Calculated properties

Compound; Space group; Method; Result
BaFeN2; #15; r²SCAN; product of resistivity and electron mean free path along the least favourable axis 490 ×10⁻¹⁶ Ω m²
Sr8AuP5; #82; r2SCAN+rVV10; electron effective mass m* 2.50 m_e
SrCaLa; #129; r²SCAN; "average net Bader charge per Sr atom 0.40 e; average net Bader charge per Ca atom 0.16 e; average net Bader charge per La atom -0.54 e"
Tl2CuCoO4; #70; HSE; largest sphere-integrated Co moment magnitude 1.69 μ_B